{"formula": "Co2PtAl3", "sg": "P4/mmm, #123", "xc": "r2SCAN meta-GGA", "remark": "without LO-TO splitting", "highest phonon wavenumber at q = 0 (without LO–TO splitting) [cm⁻¹]": 393}
{"formula": "RuPt", "sg": "Pm-3m, #221", "xc": "AM05", "remark": "without LO-TO splitting", "highest phonon wavenumber at q = 0 (without LO–TO splitting) [cm⁻¹]": 173}
{"formula": "HfSnSe4", "sg": "Cmmm, #65", "xc": "DFT (PBEsol)", "remark": "without LO-TO splitting", "highest phonon wavenumber at q = 0 (without LO–TO splitting) [cm⁻¹]": 224}
{"formula": "PbCdSn2Te4", "sg": "P2/m, #10", "case": "-1.6% [001] uniaxial strain", "xc": "DFT (PBEsol)", "remark": "without LO-TO splitting", "highest phonon wavenumber at q = 0 (without LO–TO splitting) [cm⁻¹]": 118}